Computed values

| formula | symmetry | system | theory | remark | result |
|---|---|---|---|---|---|
| transition state for conversion of SnCl2 and HBr into SnBrCl and HCl by homogeneous vapor-phase protonolysis | - | along the singlet reaction coordinate | ωB97X-D3(BJ) | - | interatomic distance R(H-Cl) of the incipient bond 1.65 Å; Mayer bond order (MBO) of the H–Cl bond being formed 0.37 |
| wurtzite AlN co-doped with Ca (8.33% of cation sites) and Ti (8.33% of cation sites) | - | +1% biaxially strained (0001) film, disorder represented by a single Al40Ca4Ti4N48 SQS, concerted polarization flip through the flat-layered hexagonal structure | r2SCAN | not checked against measurements | barrier height for polarization switching 304.7 meV per formula unit; energy offset of the reversed-polarization state from the starting state, without dopant migration 15.2 meV per formula unit; spontaneous polarization Ps (half the switched charge along c) 121.8 μC/cm2 |
| Zr–N bond cleavage in ZrF3-NH2 (a cluster model of an oxidized zirconium nitride surface) by OH⁻ in aqueous solution | - | explicit solvation by 3 extra waters, 1 molar etchant, hydrolytic mechanism | ωB97M-V/SMD//B3LYP-D4 | this method missed its lab check; includes the metal's uptake of water; the metal may hold too few waters | free energy of the pre-reaction complex with respect to the isolated reactants at 25 °C -191.0 kJ/mol; free energy change from the separate reactants to the Zr-N bond-breaking transition state at 25 °C -143.3 kJ/mol; Gibbs energy ΔG of the post-reactive complex relative to the reactants at infinite separation (25 °C) -180.1 kJ/mol |
| amorphous In-Ga-Zn-O (In:Ga:Zn = 2:1:3) | - | metal atom (of those within 4 Å) whose 1s level changes most at interstitial H (charge +1) | LAK ΔSCF on r2SCAN geometries | not checked against measurements; a learned potential made the glass; some sites include a lasting rearrangement of the glass | 1-sigma scatter of the Ga 2p core-electron binding energy shift (ΔCEBE) across 4 sites where the atom concerned is gallium 0.23 eV; 1-sigma scatter of the In 3d core-electron binding energy shift (ΔCEBE) across 12 sites where the atom concerned is indium 0.34 eV |
| gaseous InHCl2 | - | name: dichlorohydridoindium | binary-encounter-Bethe (BEB) theory on G0W0 levels//ωB97X-D3(BJ) | this method missed its lab check | maximum total electron-impact ionization cross section 11.3 Å² |
| α-quartz SiO2 | No. 154 | C_Si-Li_i complex, charge 0, spin 1/2, about C1 symmetry, nucleus: Si with 4 O at 1.61 to 1.62 Å, 2.92 Å from the atom with the most spin | PBEsol on HSE06 geometries | the isotropic part lacks core polarization | isotropic hyperfine constant a(²⁹Si) -16.5 MHz; silicon-29 dipolar hyperfine coupling constant (A∥ − A_iso)/2 -2.49 MHz |
| zircon-type ZrSiO4 | - | Ta_i | G0W0@r2SCAN + r2SCAN relaxation energies | a lower state may be missing; spin-orbit coupling matters here, and is left out; less sure for a partly filled d or f shell; the carriers may be the host's own; a charge may not be stable; the host's gap may be too narrow; not converged with the cell's size; not checked against measurements | charge-state transition level (-2/-3) referenced to the VBM 6.40 eV |
| monoclinic HfO2 | P21/c | Ca on Hf's site, charge -1, spin 1/2, about C1 symmetry, nucleus: Hf with 7 O at 2.04 to 2.22 Å, 2.2 Å from the atom with the most spin | HSE06 | this charge is never the stable one; the isotropic part lacks core polarization | isotropic hyperfine coupling constant of ¹⁷⁷Hf -15.9 MHz; axial part (A∥ − A_iso)/2 of the ¹⁷⁷Hf hyperfine tensor -0.69 MHz |
| amorphous Ga-Zn-O with Ga:Zn = 2:1 | - | Ga atom (bonded to 4 O; 3.74 Å from the defect) at an O vacancy holding one H (charge +1; as H on metal; the missing O was bonded to 2 Ga and 1 Zn; nearest metals Ga at 2.1 Å, Zn at 2.4 Å, Ga at 2.5 Å, Ga at 2.6 Å and Zn at 3.2 Å) | HSE06 on r2SCAN geometries | such values missed their lab check; a learned potential made the glass; the sign means little, as η is near 1 | ⁷¹Ga QCC (C_Q) 20.0 MHz |
| B3 AlAs | - | V_As, total magnetization (μB): 1 for q = 0, 0 for q = -1 | HSE06 | one charge is never the lowest (negative U); such barriers missed their lab check, and real ones can be far lower | electron capture barrier Eb (classical, CCD, initial charge state q = 0) 0.05 eV; Marcus-theory energy barrier to electron capture, initial charge 0 0.07 eV; non-radiative hole-capture barrier by Marcus theory, starting from charge state -1 0.24 eV |
| free-standing (001) slab of tetragonal (P42/nmc) Hf0.5Zr0.5O2 with 6 cation layers | - | indexed with a = 3.6 Å, b = 3.6 Å, c = 5.2 Å, alternating Hf/Zr layers, coverage of 2 HF per 26 Å² surface cell on each side | r2SCAN+rVV10 | not checked against measurements; the bare film is only metastable; it may have no barrier to the lower form; sensitive to the arrangement of H; only metastable | IE shift vs. bare film (from bulk Ev, avg. of both faces) -0.19 eV |
| reaction Ti(CH3)2Cp2(g) + 2 SiH3CH3(g) → TiSi2(s) + 2 CpH(g) + 4 CH4(g) | - | - | RPBE//rev-vdW-DF2 | this method missed its lab check, putting depositions too far uphill | E_elec(products) − E_elec(reactants) -2.54 eV; Gibbs free energy of reaction at 200 °C and 1 bar partial pressure of each gas -4.05 eV; Gibbs free energy of reaction at 300 °C and 1 bar partial pressure of each gas -4.42 eV; Gibbs free energy of reaction at 400 °C and 1 bar partial pressure of each gas -4.77 eV |
| beta-Ga2O3 | - | Be_Ga, at the Ga site with 4 O neighbors (average distance 1.84 Å), spin moment 1 μB in the 0 charge state and 0 μB in the -1 charge state | HISS | the host also self-traps holes; such values missed their lab check | vertical emission energy for radiative capture of a hole by the defect in charge state -1 0.16 eV; vertical photoionization energy for hole emission from charge state 0 3.67 eV |
| amorphous In-Ga oxide (In:Ga = 2:1) | - | O atom (bonded to 2 In and 1 Ga; 3.13 Å from the defect) at interstitial H (charge -1; as a hydroxyl; nearest metals In at 2.6 Å, In at 2.6 Å, In at 2.6 Å, Ga at 2.8 Å and In at 2.9 Å) | r2SCAN | not checked against measurements; a learned potential made the glass; it may ionize in a larger cell; metals trap two of the electrons, and in HSE06 such forms are almost never as stable as charge +1; without the cell's charged background, about 0.2 eV higher per unit of positive charge; with the core hole its sign may differ | O 1s XPS binding energy shift (initial-state approximation) referenced to the mean of all O sites in the defect-free film -0.26 eV; initial-state oxygen 1s core-electron binding energy minus that of the same atom without the defect -0.30 eV |
| Si(NH2)(OH)2-NHSiH3 + N(CH3)4⁺/OH⁻ reaction in water (Si–N cleavage, silicon nitride cluster model) | - | reactants plus 3 explicit H2O, preformed etchant complex conc. 1 M, associative mechanism | LC-ωPBE-D3(BJ)/SMD//B3LYP-D4 | this method missed its lab check | free energy of the pre-reaction complex with respect to the isolated reactants at 25 °C -8.9 kJ/mol; G_rel of the Si–O bond-forming, H-transfer transition state TS1 (25 °C, zero at separated reactants) 43.2 kJ/mol; Gibbs free energy of the first intermediate (adduct) relative to the separated reactants at 25 °C 14.7 kJ/mol; ΔG‡ of TS2 (2 H transfers) measured from the separated reactants at 25 °C 27.6 kJ/mol; G(INT2, adduct) − G(separated reactants) at 25 °C -10.8 kJ/mol; ΔG‡(TS3) relative to separated reactants (Si–N scission + 2 H transfers, 25 °C) 51.0 kJ/mol |
| Σ5 (310)[001] symmetric tilt coincidence-site-lattice boundary in CsCl-type IrAl with Zn occupying the Ir site | - | A = 0.85 nm² per solute | r2SCAN | not checked against measurements | free-surface minus interface segregation energy per solute atom (Rice-Wang, negative = embrittling), with the most stable site on either fracture surface -1.07 eV; change in work of separation per unit area (solute at its most stable site on either fracture surface) -0.20 J/m^2; free surface segregation energy E_seg (bulk IrAl substitutional reference, solute in its lowest-energy site on either fracture surface, exothermic negative) -2.15 eV |